{"formula": "t-hafnium oxide", "case": "(100) surface plane, slab thickness = 5.3 Å", "experimental value": "HfO2 (phase not stated): electron affinity 2.7 eV", "xc": "PBEsol", "electron affinity [eV]": 2.13}
{"formula": "moganite (silica)", "case": "(001) surface plane, slab thickness = 13.7 Å", "experimental value": "SiO2 (amorphous): electron affinity 0.9 eV (298 K)", "xc": "TPSS", "electron affinity [eV]": 4.47}
{"formula": "WS3 (tungsten trisulfide)", "sg": "P4/ncc", "case": "2D sheet, number of layers: 2", "xc": "r²SCAN", "electron affinity [eV]": 4.75}
{"formula": "Zr4N4Cl3Br", "case": "2D sheet", "xc": "PBEsol", "remark": "doubtful", "electron affinity [eV]": 4.72}
{"formula": "AlBN2", "sg": "Pmc2_1", "case": "(010) surface plane, slab thickness = 5.0 Å", "xc": "HSE06@PBE", "electron affinity [eV]": 2.91}
{"formula": "InGaNAs", "sg": "P3m1", "case": "(11-20) surface plane, slab thickness = 7.5 Å", "xc": "PBEsol", "electron affinity [eV]": 4.53}
{"formula": "GeSiO4", "sg": "P-42_1m", "case": "(100) surface plane, slab thickness = 4.4 Å", "xc": "HSE06@PBE", "electron affinity [eV]": 3.48}
{"formula": "t-zirconia", "case": "(100) surface plane, slab thickness = 3.6 Å", "experimental value": "ZrO2 (phase not stated): electron affinity 2.4 eV", "xc": "HSE06", "electron affinity [eV]": 1.99}
{"formula": "Al4As3Sb", "sg": "Cm", "case": "(010) surface plane, slab thickness = 4.1 Å", "xc": "PBEsol", "electron affinity [eV]": 3.80}
{"formula": "theta-alumina", "case": "(100) surface plane, slab thickness = 17.4 Å", "experimental value": "Al2O3 (phase not stated): electron affinity 1 eV", "xc": "LDA", "electron affinity [eV]": 3.06}
{"formula": "CdS", "sg": "P63/mmc", "case": "(10-10) surface, 9.9 Å film", "experimental value": "CdS (P63mc): electron affinity 4.5 eV (n-type)", "xc": "PBEsol", "electron affinity [eV]": 5.02}
{"formula": "3R-tungsten disulfide", "case": "2D sheet, number of layers: 1", "xc": "PBE+D3(BJ)", "electron affinity [eV]": 3.72}